Calculated properties

lithium zinc fluoride (Li2ZnF4) (P4_122)
functional: r2SCAN
V/N: 10 Å^3/atom